DFT results

At the RPBE on r²SCAN geometries level, Si substituting for W in amorphous W64B20N16 (mean over sites) (remark: not checked against measurements; a learned potential made the glass; some hops differ from the host atom's; sites were chosen for an easy hop of the host's atom) shows an impurity–vacancy binding energy with a neighboring V_W (positive values mean attraction) of -0.08 eV and a vacancy-mechanism activation energy referenced to W self-diffusion, ΔE_m − E_b with E_b positive for attraction of -0.39 eV.
At the DFT (r2SCAN) level, Y substituting for W in amorphous W36Si14N50 (mean over sites) (remark: not checked against measurements; a learned potential made the glass; only 1 site gave a value; sites were chosen for an easy hop of the host's atom) shows an impurity–vacancy binding energy with a neighboring V_W (positive values mean attraction) of 1.19 eV and a vacancy-mechanism activation energy referenced to W self-diffusion, ΔE_m − E_b with E_b positive for attraction of -0.74 eV.
At the RPBE on r²SCAN geometries level, Zr substituting for W in amorphous W50Si20N30 (mean over sites) (remark: not checked against measurements; a learned potential made the glass; some hops differ from the host atom's; sites were chosen for an easy hop of the host's atom) shows an impurity–vacancy binding energy with a neighboring V_W (positive values mean attraction) of 0.70 eV.
According to RPBE on r²SCAN geometries, Zn on W's site in amorphous W4N (mean over sites) (remark: not checked against measurements; a learned potential made the glass; only 2 sites gave a value; sites were chosen for an easy hop of the host's atom) has an impurity–vacancy binding energy with a neighboring V_W (positive values mean attraction) of 0.11 eV, a migration barrier into a neighboring W vacancy of 0.29 eV and a vacancy-mechanism activation energy referenced to W self-diffusion, ΔE_m − E_b with E_b positive for attraction of -0.69 eV.
According to RPBE on r²SCAN geometries, Ga substituting for W in amorphous WSi2 (mean over sites) (remark: not checked against measurements; a learned potential made the glass; some hops differ from the host atom's; only 2 sites gave a value; sites were chosen for an easy hop of the host's atom) has an impurity–vacancy binding energy with a neighboring V_W (positive values mean attraction) of 0.23 eV and a vacancy-mechanism activation energy referenced to W self-diffusion, ΔE_m − E_b with E_b positive for attraction of -1.46 eV.
According to RPBE on r²SCAN geometries, Ti on W's site in amorphous Ni55W45 (mean over sites) (remark: not checked against measurements; a learned potential made the glass; only 1 site gave a value; sites were chosen for an easy hop of the host's atom) has an impurity–vacancy binding energy with a neighboring V_W (positive values mean attraction) of 0.07 eV and a migration barrier into a neighboring W vacancy of 0.34 eV.
At the RPBE on r²SCAN geometries level, Ga substituting for W in amorphous W2C (mean over sites) (remark: not checked against measurements; a learned potential made the glass; only 1 site gave a value; sites were chosen for an easy hop of the host's atom) shows an impurity–vacancy binding energy with a neighboring V_W (positive values mean attraction) of -1.14 eV, a migration barrier into a neighboring W vacancy of 0.68 eV and a vacancy-mechanism activation energy referenced to W self-diffusion, ΔE_m − E_b with E_b positive for attraction of 0.85 eV.
At the PBEsol on r²SCAN geometries level, P substituting for W in amorphous WN (mean over sites) (remark: not checked against measurements; a learned potential made the glass; only 1 site gave a value; sites were chosen for an easy hop of the host's atom) shows an impurity–vacancy binding energy with a neighboring V_W (positive values mean attraction) of -0.03 eV and a vacancy-mechanism activation energy referenced to W self-diffusion, ΔE_m − E_b with E_b positive for attraction of -1.50 eV.